First-principles data

According to r²SCAN+rVV10 shifted to the HSE06 gap, BiSrRaAt (R3m, no. 160) has a RI (long-wavelength limit) of 2.67, a high-frequency dielectric constant of 7.12, a refractive index at a wavelength of 589 nm of 3.09, a long-wavelength birefringence of 0.040, an optical anisotropy Δn (589 nm) of 0.094 and a direct absorption onset at α = 1 μm⁻¹ of 1.27 eV.
According to r²SCAN+rVV10, C10H20N4O4S (P-1, no. 2) has a mean atomic volume of 8.4 Å³/atom.
According to DFT-r2SCAN, In6YCa (P4/mmm, no. 123) (remark: metallic, and in good metals electrons carry most of the heat) has a Pugh's ratio B/G of 1.92, a longitudinal sound velocity of 3.56 km s⁻¹, a transverse sound velocity of 1.98 km s⁻¹, an average speed of sound of 2.20 km s⁻¹, a T_Debye of 224 K and a minimum lattice thermal conductivity κ_min of 0.49 W/m·K.
According to DFT-r2SCAN, Pt3RhSc2Si4 (P-4m2, no. 115) has a C_abs/V of a small sphere in water (400–700 nm) of 15 μm²/μm³ and a C_abs/V of a small sphere in water (700–1350 nm) of 6.7 μm²/μm³.
According to r²SCAN+rVV10 shifted to the HSE06 gap, VK2RbSe4 (I-42m, no. 121) has a RI (long-wavelength limit) of 2.28, a high-frequency dielectric constant of 5.22, a refractive index at a wavelength of 589 nm of 2.84, a long-wavelength birefringence of 0.004, an optical anisotropy Δn (589 nm) of 0.047 and a direct absorption onset at α = 1 μm⁻¹ of 2.00 eV.
At the r²SCAN+U level, CdRhPuO6 (P-31c) shows a Rh–O nearest-neighbor distance of 2.01 Å, a Pu–O nearest-neighbor distance of 2.03 Å and a Cd–O nearest-neighbor distance of 2.28 Å.
At the DFT-r2SCAN level, Pt2Ge5 (C2/c) shows a modulus of rigidity (G) of 54.6 GPa, a Young's modulus of 143 GPa, a Poisson's ratio of 0.31, a density of 10.1 g cm⁻³, a bulk modulus B of 123 GPa and an A^U of 1.5.
At the DFT-r2SCAN level, Sc4As3 (I-43d, no. 220) shows a magnetic moment of 0.37 μ_B/atom.
According to GW (G0W0@r²SCAN), davemaoite (CaSiO3) (Pm-3m, no. 221) has a computed E_g of 7.12 eV.
At the DFT-r2SCAN level, SrCa5Mg4 (P4/mmm) shows a CIE L* of 82, a CIELAB red-green coordinate a* of 2, a b* of 3 and a colour coordinate C* (CIELAB) of 4.
According to DFT-r2SCAN, GaMgSr (C2/m, no. 12) has a ΔH_f of -0.35 eV atom⁻¹.
According to DFT-r2SCAN, Rb2AgSc3F12 (R-3m) has a F 2p PDOS per atom integrated over occupied states of 5.6 and a centre of gravity of the occupied F 2p states with respect to the top of the valence band of -3.80 eV.
According to DFT-r2SCAN, NbFeGa (Imma) has an unscreened Drude plasma frequency ħω_p of 3.62 eV, a minimum unscreened plasma energy over polarizations of 3.51 eV, a lowest plasmon energy of 18.87 eV, a solar absorptance α_s (opaque) of 43 %, a visible light transmittance of a 10 nm film of 22 % and a width of the energy range where the principal components of Re ε differ in sign of 0.00 eV.
According to r²SCAN+rVV10, TiIn3Y3S8 (R-3m, no. 166) has an imaginary dielectric function ε_2 (interband only) at 0.5 eV of 1.3, an imaginary dielectric function ε_2 (interband only) at 0.75 eV of 2.2, an imaginary dielectric function ε_2 (interband only) at 1 eV of 4.3, an imaginary dielectric function ε_2 (interband only) at 1.25 eV of 6.5, an imaginary dielectric function ε_2 (interband only) at 1.5 eV of 6.7 and an imaginary dielectric function ε_2 (interband only) at 2 eV of 2.6.
According to DFT-r2SCAN, BaNbF6 (R-3m) has a Curie point temperature of 0.99 K, a molecular-field ordering temperature of 1.3 K, a T_CW of 1.3 K, a magnon bandwidth of 1.2 meV, a spin wave stiffness D of 3.1 meV Å² and an exchange stiffness parameter of 0.01 pJ/m.
According to DFT-HSE06, Ti2La6O5S8 (P2_1/m, no. 11) has a computed smallest direct band-gap energy E_g,dir of 2.46 eV and a computed band gap with SOC of 2.44 eV.